Calculated properties

An In atom (with a share of the trapped electrons; neighbours O at 2.12, 2.13 and 2.28 Å; nearest metal Zn at 2.59 Å; 2.67 Å from the defect) at interstitial H (charge -1; as a hydroxyl; nearest metals In at 2.6 Å, Zn at 2.6 Å, In at 2.7 Å, Zn at 2.7 Å and In at 2.8 Å) in amorphous In-Ga-Zn oxide (In:Ga:Zn = 5:1:6) was studied in LAK ΔSCF on r²SCAN geometries (remark: not checked against measurements; a learned potential made the glass; the structure isn't a minimum in HSE06; it may ionize in a larger cell; metals trap two of the electrons, and in HSE06 such forms are almost never as stable as charge +1; without the cell's charged background, about 0.2 eV higher per unit of positive charge), where its core-level In 3d binding-energy shift (relative to its element's mean in the defect-free film) equals -0.37 eV.

The reaction Ru(EtCp)2 → Ru(EtCp)* + EtCp* (Ru(EtCp)2 = bis(ethylcyclopentadienyl)ruthenium) at a full inhibitor layer of acetic acid (bound by AcOH → C2H3O2* + ½ H2; 6.8 per nm²) on bare Co(0001) (1.47 nm² cell) was studied in r²SCAN+rVV10 (remark: not checked against measurements; a structure isn't fully relaxed; a surface atom is drawn up, over an unknown barrier; from a constrained structure, not a true saddle), where its transition-state energy (relative to the separated reactants) equals 4.88 eV, its activation barrier (from the adsorbed state) equals 5.37 eV and its shift of the transition-state energy by the inhibitor (inhibited less uninhibited surface, each at its best site) equals 5.49 eV.

the reaction SiHCl2(g) → SiCl2(g) + H(g) was studied in PBE0-D3(BJ)//ωB97X-D3(BJ) (remark: not checked against measurements), where its bond dissociation energy at 0 K equals 2.06 eV.

Within DFT (r2SCAN), the O_i-N_Ge associate in Ge-I (at the experimental lattice parameters, charge state -1) is found to have a Bader charge of Ge (one atom 1.2 Å from the defect's centre) of 1.07 e, a Bader charge of Ge (one atom 2.2 Å from the defect's centre) of 0.55 e, a Bader charge of Ge (one atom 2.9 Å from the defect's centre) of 0.06 e, a Bader charge of Ge (one atom 3.1 Å from the defect's centre) of -0.04 e, a Bader charge of Ge (mean over 2 atoms 3.2 Å from the defect's centre) of 0.53 e and a Bader charge of Ge (one atom 3.4 Å from the defect's centre) of 0.04 e.

adsorbed CO on the (110) surface of molybdenum (A = 1.12 nm²) was studied in rev-vdW-DF2, where its mean adsorption energy per adsorbate (negative if bound) (12.5 per nm²) equals -1.70 eV and its mean adsorption energy per adsorbate (negative if bound) (14.3 per nm²) equals -1.64 eV.

The reaction Mg-O + HF → Mg-F + H-O of one molecule with one Mg-O bond in MgSiO3 in non-crystalline form (for one 2.03 Å bond chosen as representative, with 5 O around the Mg under attack and 1 Si plus 2 Mg around the leaving O, at 121° and 124° to the bond) was studied in PBE0-D3(BJ) on r²SCAN+rVV10 geometries (remark: the same calculation in r2SCAN+rVV10 missed its lab check on reaction energies; a learned potential made the glass; other bonds change too; the search is unsure in glasses with a metal; the molecule falls apart with no barrier; the attacked bond doesn't fully break), where its reaction energy (from the free gas and the empty glass, negative if favourable) equals -0.57 eV.

Within CCSD(T)//ωB97X-D3(BJ), H⁻ production by DEA to gas-phase Ge2H6 with GeH2(GeH3) as the neutral fragment (remark: not checked against measurements) is found to have a thermochemical threshold energy at 0 K of 2.79 eV.

a parallel bilayer of CdI2-type PbCl2 on InSe in AbbA CaB stacking (stacking listed bottom to top, anions in uppercase, layers strained to a common in-plane lattice constant) was studied in HSE06 on r²SCAN+rVV10 geometries (remark: not checked against measurements), where its valence band maximum relative to the vacuum above (at 0.19 of the way from Γ to K) equals -6.332 eV, its share of the valence band maximum on layer 1 from the bottom equals 96 %, its share of the valence band maximum on layer 2 from the bottom equals 4 %, its conduction band minimum relative to the vacuum above (at Γ) equals -4.259 eV, its share of the conduction band minimum on layer 1 from the bottom equals 91 % and its share of the conduction band minimum on layer 2 from the bottom equals 9 %.

interstitial H in amorphous In-Ga-Zn oxide (In:Ga:Zn = 1:1:2) (162-atom sample no. 6) was studied in HSE06 + transition-state theory with r²SCAN prefactors (remark: a learned potential made the glass; the activation energy is too high, to judge by measurements), where its activation energy of the defect's diffusivity (charge +1, 100 to 400 °C) equals 1.25 eV and its log10 of the diffusivity's Arrhenius prefactor in cm²/s (charge +1, 100 to 400 °C) equals -1.3.

atomic H adsorbed on Co/Si-terminated CoSi(100) precovered with 20.5 Co per nm² (A = 1.17 nm²) was studied in rev-vdW-DF2 (remark: this method missed its lab check on clean surfaces), where its formation energy (against H2(g)) equals -0.61 eV and its change in adsorption energy from the clean surface (positive if weaker) equals -0.39 eV.

the gas-phase dissociative ionization e⁻ + OtBu → tBu + O⁺ + 2 e⁻ (parent molecule: tert-butoxyl radical) was studied in CCSD(T)//ωB97X-D3(BJ) (remark: not checked against measurements), where its thermochemical threshold energy at 0 K equals 17.40 eV.

Within LDA on r²SCAN+rVV10 geometries, a freestanding (100)-oriented Hf0.5Zr0.5O2 thin film 6 cation layers thick, cut from the ferroelectric orthorhombic Pca2_1 phase (polar axis c, Hf and Zr in alternate planes, 1×2 cell, bare, doped with 1 Si for Hf per 51 Å² cell, dopants in the second cation layer at the face with the lower vacuum level before doping) (remark: not checked against measurements; the doped film is only metastable) is found to have a solution energy (taking up α-cristobalite and giving off monoclinic HfO2) of 0.272 eV per Si and a change on doping in the vacuum-level step (face with the higher vacuum level before doping minus face with the lower vacuum level before doping) of -0.06 eV.

Within r²SCAN+rVV10, ZrO2 with the monoclinic P21/c structure and 6.25% cationic substitution by Ge (film constrained in plane to the (001) net of the polar phase, biaxially strained by -2%, own lowest-energy orientation, alloy modeled by one Zr30Ge2O64 SQS) (remark: not checked against measurements) is found to have a mean static permittivity (at fixed strain) of 19.1, a static permittivity normal to the film (at fixed strain, with its long axis along the film's normal and its twofold axis in the film's plane) of 16.1, a mean optical permittivity of 4.88, a lowest principal static permittivity (at fixed strain) of 15.9, a middle principal static permittivity (at fixed strain) of 20.4 and a highest principal static permittivity (at fixed strain) of 21.1.

Within HISS, Ru_Zr in m-ZrO2 (total magnetic moment 0 μB for q = -2 and 1 μB for q = -3) (remark: one charge is never the lowest (negative U); this method missed its lab check) is found to have a transition level above valence band (-2/-3) of 5.87 eV and a transition level below conduction band (-2/-3) of 0.27 eV.

A surface Si atom (bonded to 4 O, and to N of the adsorbate; 1.5 Å below the adsorbate-free surface's top heavy atom) beside intact adsorbed Al(NMe2)3 on a-SiO2 (4.1 OH/nm²) (adsorbed at a surface density of 0.69 × 10¹⁴ per cm²) was studied in r²SCAN+rVV10 (remark: one small patch, and a learned potential made the glass; the surface is metastable, as it has a lower form; at best metastable, as a reacted form is lower), where its shortest bond length Si-O equals 1.61 Å, its longest bond length Si-O equals 1.79 Å and its bond length Si-N (to the adsorbate) equals 2.07 Å.

A surface N atom (bonded to 2 H and Si, and to Si of the adsorbate; donating an H bond to N; level with the adsorbate-free surface's top heavy atom) beside intact adsorbed SiF2 on (0001)-oriented β-Si3N4 with surface concentrations of 6.0 × 10¹⁴ NH2/cm² and 6.0 × 10¹⁴ NH/cm² (adsorbed at a surface density of 0.67 × 10¹⁴ per cm²) was studied in r²SCAN on r²SCAN+rVV10 geometries (remark: at best metastable, as a reacted form is lower), where its Bader charge of N (ground state) equals -1.73 e and its Bader charge of N (with the core hole, counting its charge) equals -1.53 e.

Within PBEsol ΔSCF on r²SCAN+rVV10 geometries, an N atom (in F2N; bonded to 2 F, and to Ti of the surface) of reacted NF3 (split into F2N (on Ti) and F (on Ti)) on TiN(111) with a complete O monolayer at the would-be N positions and 1/3 ML of H bound to O (adsorbed at a surface density of 1.08 × 10¹⁴ per cm²) (remark: not checked against measurements; an idealized termination; other products may be lower) is found to have a core-level N 1s binding-energy shift (relative to N bonded to 3 F in gaseous NF3, after adding the adsorbate-free surface's work function) of -9.84 eV.

Ru(dmpd) adsorbed on Ru(10-15) (dmpd: 2,4-dimethylpentadienyl) was studied in rev-vdW-DF2, where its shortest bond from adsorbate Ru to surface Ru equals 2.46 Å, its shortest bond from adsorbate C to surface Ru equals 2.14 Å, its Ru-C bond length within the adsorbate equals 2.10 Å and its longest C-C bond length within the adsorbate equals 1.52 Å.

Within rev-vdW-DF2, CH2CHCH adsorbed on Rh(111) is found to have a net Bader charge on the adsorbate of -0.20 e, a work function change on adsorption (one adsorbate per 1.01 nm²) of -0.57 eV and a highest harmonic wavenumber of the adsorbate of 3076 cm-1.

RuAl (CsCl prototype) with Al replaced by Mn at the Σ5 [001](310) STGB (solute coverage 1.18 atoms/nm²) was studied in LDA + Landauer transport (remark: the same calculation in r2SCAN missed its lab check on pure metals' clean boundaries; what a magnetic solute adds depends strongly on the functional; may not be converged), where its specific resistance added to the clean boundary's equals -0.020 fΩ m², its specific resistance equals 2.20 fΩ m², its mean electron reflection probability equals 74.3 % and its Landauer conductance per area equals 0.3373 ×10¹⁵ S/m².

H_S point defect in suspended monolayer 1T-HfS2 was studied in hybrid DFT (HSE06) (remark: such sites, shapes and spins missed their lab check), where its net spin moment (charge +1) equals 0.0 μB, its distance from the H atom to its nearest neighbour, Hf (charge +1) equals 2.29 Å and its Bader charge of the H atom (charge +1) equals -0.65 e.

Within optB88-vdW//rev-vdW-DF2, SiCl3CH3* → CH3* + SiCl3* on the Si-terminated HfSi(210) surface (b < c < a) (remark: the same calculation in rev-vdW-DF2 missed its lab check; only an estimate, as no saddle converged) is found to have an activation barrier from the adsorbed reactant of 0.88 eV and an energy of the transition state relative to the gas-phase reactant of 0.08 eV.

Within rev-vdW-DF2, the band of the O-H stretch of OH bonded to two Zn (the lower in wavenumber of 2 such; one mode per cell) on amorphous InGaZnO4 with 6.9 OH per nm² (1.2 nm² cell) (remark: one small patch, and a learned potential made the glass) is found to have a mean length of the stretching bonds of 0.983 Å.

cleavage of iodine from surface-bound SiClI2, with SiClI and I both staying adsorbed, on tetragonal MoSi2(112) terminated by silicon was studied in optB88-vdW//rev-vdW-DF2 (remark: the same calculation in rev-vdW-DF2 missed its lab check), where its activation barrier from the adsorbed reactant equals 0.02 eV.

W on Ga's site in GaAl7N8 [Cm] (an ordered alloy) was studied in hybrid DFT (HSE06), where its distance from the W atom to its nearest neighbour, N (charge 0) equals 2.00 Å, its displacement of the W atom from the lattice site (charge 0) equals 0.21 Å, its distance from the W atom to its nearest neighbour, N (charge -1) equals 2.04 Å, its displacement of the W atom from the lattice site (charge -1) equals 0.53 Å, its distance from the W atom to its nearest neighbour, N (charge -2) equals 2.10 Å and its displacement of the W atom from the lattice site (charge -2) equals 0.25 Å.

Within ωB97M-V//ωB97X-D3(BJ), the gas-phase dissociation Mo(OMe)4 → Mo(OMe)3 + OCH3 (remark: not checked against measurements; a ground state's spin is unsure) is found to have a bond dissociation energy at 0 K of 3.14 eV.

Within r²SCAN+rVV10, a wurtzite-phase AlN(0001) film with top and bottom NiSi2(110) electrodes shorted together (8 cation planes thick, fluorite-type NiSi2 strained to fit the film, abrupt single-domain model, at the interface that the polarization points away from) (remark: not checked against measurements; an electrode reconstructed) is found to have an areal density of contacts from the film's Al to the electrode's Ni of 3.6 per nm², a shortest length of contacts from the film's Al to the electrode's Ni of 2.67 Å, a mean length of contacts from the film's Al to the electrode's Ni of 2.83 Å, an areal density of contacts from the film's Al to the electrode's Si of 7.2 per nm², a shortest length of contacts from the film's Al to the electrode's Si of 2.72 Å and a mean length of contacts from the film's Al to the electrode's Si of 2.74 Å.

A self-supporting film (orientation (111), thickness 2.99 nm) of Al [Fm-3m] (number of atomic layers: 13, T: 300 K, transport axis: [10-1]) was studied in DFT (r2SCAN) (remark: not checked against measurements), where its ballistic conductance per width (Fermi level shifted by -0.2 eV) equals 45.2 G₀/nm, its ballistic conductance per width (Fermi level shifted by -0.1 eV) equals 42.7 G₀/nm, its ballistic conductance per width (Fermi level shifted by +0.1 eV) equals 44.1 G₀/nm and its ballistic conductance per width (Fermi level shifted by +0.2 eV) equals 46.1 G₀/nm.

Within r²SCAN ΔSCF on r²SCAN+rVV10 geometries, a surface W atom (bonded to 10 W, and to C of the adsorbate; level with the adsorbate-free surface's top heavy atom; one of 2 alike) beside reacted HfCp2Me2 (split into C10H10Hf (on W) and 2 × CH3 (on W)) on bare W(110) surface (adsorbed at a surface density of 0.88 × 10¹⁴ per cm²) (remark: its lab check passed, but had no case like this; other products may be lower) is found to have a core-level W 4f7/2 binding energy (from the Fermi level, calibrated to one measured line) of 31.15 eV, a core-level W 4f7/2 binding-energy shift (relative to the substrate's own line) of -0.24 eV, an initial-state part of the W 4f7/2 shift (relative to the substrate's own line) of -0.12 eV and a final-state (screening) part of the W 4f7/2 shift (relative to the substrate's own line) of -0.12 eV.

Within transition-state theory on r²SCAN+rVV10, the reaction SiH3Cl(g) → SiH3* + Cl* (dissociative adsorption) at the two atoms of one dimer (bare Si and bare Si) on otherwise chlorine-terminated Si(001)-2×1 surface (simulation cell of area 2.36 nm²) (remark: this method missed its lab check on barriers) is found to have a log10 of the rate of crossing the barrier in s⁻¹ (from the gas at 1 Torr, per free site, 400 °C) of 4.6, a log10 of the rate of crossing the barrier in s⁻¹ (from the gas at 1 Torr, per free site, 600 °C) of 4.1, a log10 of the rate of crossing the barrier in s⁻¹ (from the gas at 1 Torr, per free site, 800 °C) of 3.7, a log10 of the rate of crossing the barrier in s⁻¹ (from the gas at 1 Torr, per free site, 1000 °C) of 3.5, a log10 of the rate constant of crossing the barrier in s⁻¹ (from the adsorbed state, 400 °C) of 10.7 and a log10 of the rate constant of crossing the barrier in s⁻¹ (from the adsorbed state, 600 °C) of 11.0.

aqueous-phase [Sn(HO2)(OH)3(H2O)2] (octahedral, singlet, ligand bound by 1 O, protonated at O; ligand, in any protonation state: peroxide) was studied in B3LYP-D4/C-PCM with no outer waters, where its bond length from Sn to the ligand's O equals 2.089 Å, its shortest bond length from Sn to hydroxide equals 2.016 Å, its longest bond length from Sn to hydroxide equals 2.023 Å, its shortest bond length from Sn to water equals 2.286 Å and its longest bond length from Sn to water equals 2.306 Å.

gaseous ZrCl3(OiPr)⁻ (doublet, anion of: trichloro(isopropoxo)zirconium) was studied in ωB97X-D3(BJ), where its largest Cl-Zr-O angle equals 135 degrees.